First-principles data

bixbyite In₂O₃, substitutional As impurity at the In site, S6-symmetric In site, charge +2
functional: HSE06 (partly with r2SCAN force constants) + T-matrix
remark: not checked against measurements; the defect's scattering is probably a little low; a charged defect's resonance can depend on the cell's size
lowest phonon scattering resonance frequency (sharp or broad) from phase-shift analysis: 3.9 THz

hydroxylated (101) face of α-cristobalite SiO₂ with 4.9 OH nm⁻² present as single silanols, band of the Si-O stretch of O bonded to Hf and Si (mixed with the Hf-O stretch of O bonded to Hf and Si; one mode per cell) at the reacting site before the step Hf-O-H* + TiCl4 → Hf-O-TiCl3* + HCl (earlier: HfCl4 binds at O-H and loses Cl as HCl, then H2O replaces the grafted group's Cl with OH, releasing HCl (three times)), 1.6 nm² cell
functional: GGA-PBEsol
remark: not checked against measurements
out-of-plane IR intensity per cell: 230 km/mol

AlN(101̄0) (clean surface), surface Al atom (bonded to 3 N, and to F of the adsorbate; level with the adsorbate-free surface's top heavy atom; one of 2 alike) beside reacted XeF2 (split into Xe (on Al) and 2 × F (on Al)), coverage 1.08 per nm²
functional: r2SCAN ΔSCF on r2SCAN+rVV10 geometries
remark: its lab check passed, but had no case like this; other products may be lower; less sure, as electrons probably drifted into a level that the hole pulls down
Al 2p3/2 chemical shift referenced to the substrate's own Al 2p3/2 line: 0.55 eV
Al 2p3/2 XPS shift due to final-state effects, measured from the substrate's own peak: 0.43 eV

free-standing (010) slab of monoclinic (P21/c) ZrO₂ with 6 cation layers, with 2 H2O taken up on each face per 27 Å² cell
functional: r2SCAN+rVV10
remark: not checked against measurements; sensitive to the arrangement of H
absolute vacuum-level difference between the two surfaces: 0.00 eV
change in ionization potential relative to the bare film (from the bulk VBM, averaged over both surfaces): -2.01 eV

pristine tetragonal SrTiO₃(001) with SrO termination, etch step CHF3(g) → CHF2 (on 1 O and 2 Sr) + F (on 4 Sr and 1 Ti), with the surface's Ti-O, Sr-O and Sr-O parted (CHF3 breaking its C-F bond), 1.21 nm² cell
functional: ωB97M-V//r2SCAN+rVV10
remark: not checked against measurements
ΔE from the separated reactants to the product: -3.13 eV

gas-phase reaction CuCp(PMe3) → CuCp + PMe3
functional: a collision-limit estimate on PBE0-D3(BJ)
remark: not checked against measurements
log10 k∞ (s⁻¹), upper bound, 200 °C: -7.0
log10 k∞ (s⁻¹), upper bound, 300 °C: -2.7
log10 k∞ (s⁻¹), upper bound, 400 °C: 0.3

bare (0001)-oriented cobalt surface, ordered monolayer of the carboxylic acid C12H22O2 (R-COOH → RCOO* + ½ H2, R = undec-10-enyl)
functional: BEEF-vdW on rev-vdW-DF2 geometries
remark: this kind of calculation missed its lab check
surface coverage that minimizes the energy per molecule (out of 3.81, 4.76 and 5.44): 3.81 molecules/nm²

interstitial O near the a-HfO₂/a-InGa₃Zn₂O₈ interface, 0.1 Å into the amorphous HfO2 from interface 2, bonded to 1 In + 2 O at charge +2, bonded to 2 Ga + 1 In + 1 Zn at charge -2, Fermi level at the VBM of amorphous InGa3Zn2O8, against O2 molecules
functional: HSE
remark: one site in one model; the defect moves or rebonds away from this site; its depth differs with its charge; not checked against measurements
formation energy (q = +1): -0.48 eV